Computed values

crystal; space group; system; theory; remark; result
alpha-quartz silicon dioxide; -; V(O)–Al(Si) complex; PBE0; -; "complex binding energy (Al(Si)′ + V(O)^•• → (Al(Si)-V(O))^•, isolated defects minus complex) 2.96 eV; complex binding energy (Al(Si)′ + V(O)^× → (Al(Si)-V(O))′, isolated defects minus complex) 0.09 eV"
beta-silicon nitride; -; O(i)–Mg(Si) complex; PBE0; "Mg_Si–O_i(+1) can rearrange into a lower defect; Mg_Si–O_i can rearrange into a lower defect"; complex binding energy (Mg(Si)^× + O(i)^• → (Mg(Si)-O(i))^•, isolated defects minus complex) 1.63 eV
cubic yttrium(III) oxide; Ia-3, No. 206; Ge(Y)–F(O) complex; r2SCAN; -; "complex binding energy (F(O)^• + Ge(Y)^• → (F(O)-Ge(Y))^••, isolated defects minus complex) 0.26 eV; complex binding energy (F(O)^• + Ge(Y)′ → (F(O)-Ge(Y))^×, isolated defects minus complex) 0.99 eV; complex binding energy (F(O)^× + Ge(Y)′ → (F(O)-Ge(Y))′, isolated defects minus complex) 1.44 eV; complex binding energy (F(O)′ + Ge(Y)′ → (F(O)-Ge(Y))′′, isolated defects minus complex) 1.51 eV"
monoclinic zirconium oxide; -; H(i)–N(O) complex; r2SCAN; -; "complex binding energy (N(O)^• + H(i)^• → (N(O)-H(i))^••, isolated defects minus complex) 0.75 eV; complex binding energy (N(O)′ + H(i)^• → (N(O)-H(i))^×, isolated defects minus complex) 0.81 eV; complex binding energy (N(O)′ + H(i)′ → (N(O)-H(i))′′, isolated defects minus complex) -0.16 eV"